PtCu5Al6 (Pmmm) | DFT (PBE) | volume 13.7 Å³ per atom
Nd2O2Se (P-3m1), -1% biaxial strain in the (0001) plane | DFT (PBE) (remark: doubtful) | density of states within about 0.2 eV of the Fermi level 2.265 states/eV per atom | energy relative to the unstrained cell 2.290 meV/atom
ZnSiN2 (R3m), +3% biaxial strain in the (10-10) plane, other dimensions held | HSE06 hybrid DFT | calculated smallest direct gap 1.613 eV
Sn3SeTe2 (P-3m1) | r2SCAN meta-GGA | lattice constant a 4.427 Å | lattice constant c 10.80 Å | density 6.254 g/cm³ | mean distance to the nearest neighbour 3.105 Å
antifluorite Mg2Sn | PBE+D3(BJ) (remark: doubtful) | density of states within about 0.2 eV of the Fermi level 0.086 states/eV per atom
Ga2TeSe (P-6m2), at 4 GPa | PET-MAD-S 1.6+D3(BJ) (machine-learned potential) (remark: without LO-TO splitting) | top optical phonon 325 cm⁻¹
W2MoS5Se (Cm) | PET-MAD-S 1.6+D3(BJ) (machine-learned potential) | lowest optical phonon at the zone centre (negative if imaginary) 104.2 cm⁻¹
CsLaAu4O8 (I-4) | MACE-MPA-0+D3(BJ) (machine-learned potential) | volume 15.2 Å³ per atom
CdHgZn2Se4 (P3m1) | DFT (PBE) (remark: doubtful: the gap is so narrow that the bands may be crossed or inverted) | calculated band gap 0.06 eV
Sc2InGaO6 (R3) | SevenNet-0 (machine-learned potential) | volume 11.8 Å³ per atom
Ge2As2Te5 (P-3m1), +1.2% biaxial strain in the (0001) plane | DFT-LDA (remark: without LO-TO splitting) | top optical phonon 190 cm⁻¹
GeSi2C2Sn (P3m1), +2.25% biaxial strain in the (0001) plane, other dimensions held | optB88-vdW | density of states within about 0.4 eV of the Fermi level 0.090 states/eV per atom